DFT results

PBEsol on r²SCAN geometries run on Ir (space group Fm-3m), Al on Ir's site (remark: not checked against measurements) finished: dissolution energy of Al, referenced to bulk Al = -1.55 eV
optB86b-vdW on r²SCAN geometries run on TiAl3 (space group I4/mmm), Mn on Ti's site (remark: not checked against measurements) finished: heat of solution of manganese (references: bulk Mn and bulk Ti) = 1.11 eV
RPBE on rescaled r²SCAN geometries run on TaN (tantalum nitride) (space group P-6m2), O bound to the N vacancy, O coordination: 6 Ta + 8 N, vacancy E_f included, O ref.: H2O with H2 evolved, N ref.: pure element (remark: not checked against measurements) finished: solution energy without ZPE correction = 1.78 eV, dissolution energy with r2SCAN zero-point correction = 1.57 eV
RPBE on r²SCAN geometries run on NiAl (nickel monoaluminide) (space group Pm-3m), Ta at the Ni position, chemical potentials bounded by the elemental phases or spontaneous vacancy formation, competing compounds not considered (remark: not checked against measurements) finished: solution energy of Ta under Ni-rich conditions, relative to bulk Ta = 2.71 eV, solution energy of Ta under Al-rich conditions, relative to bulk Ta = 1.67 eV
DD-PBE0 on r²SCAN geometries run on an extra Ru atom in amorphous Si4O5N2, charge +2, Fermi level at mid-gap, mean over cells' lowest sites (remark: not checked against measurements; a learned potential made the glass; this method may prefer other sites) finished: E_sol (ref. free Ru atom) = -0.51 eV
PBE0-D3(BJ) on r²SCAN+rVV10 geometries run on porous organosilicate glass (SiCOH) with a CH3:Si ratio of 2:3 (Si27C18O45H54 model), one He atom, guest in the most stable position of one cell, its centre 2.78 Å from the nearest atom of the empty glass, nearest guest–host pair He–H at 2.80 Å (remark: not checked against measurements; the glass is a bond-switching model) finished: binding energy of the dissolved species in the host (free gas as zero, negative if bound) = -0.03 eV
optB86b-vdW on r²SCAN geometries run on NbC (niobium carbide) (space group Fm-3m), Cu at the C position (remark: not checked against measurements) finished: E_sol(Cu), μ_Cu = E_bulk(Cu), μC = E(diamond) = 2.46 eV
DD-PBE0 on r²SCAN geometries run on interstitial La in 42% H a-SiC:H, in charge state +3, EF = (E_VBM + E_CBM)/2, averaged over the most favourable site per cell (remark: not checked against measurements; the glass is a bond-switching model) finished: E_sol (ref. free La atom) = -0.85 eV
RPBE on rescaled r²SCAN geometries run on Au (gold) (space group Fm-3m), O interstitial defect, most favorable position, O 4-fold coordinated by Au, with respect to O in gaseous O2 (remark: the same calculation in r2SCAN missed its lab check on heats of solution) finished: solution energy without ZPE correction = 1.49 eV, dissolution energy with r2SCAN zero-point correction = 1.51 eV
PBEsol on r²SCAN geometries run on CoSi2 (cobalt disilicide) (space group Fm-3m), Ta at the Si position (remark: not checked against measurements) finished: heat of solution of tantalum (references: bulk Ta and bulk Si) = 0.76 eV
optB86b-vdW on r²SCAN geometries run on ZrN (zirconium nitride) (space group Fm-3m), Si at the Zr position (remark: not checked against measurements) finished: heat of solution of silicon (references: bulk Si and bulk Zr) = 4.81 eV
optB86b-vdW on r²SCAN geometries run on MoC (space group P-6m2), interstitial Ru (remark: not checked against measurements) finished: dissolution energy of Ru, referenced to bulk Ru = 8.96 eV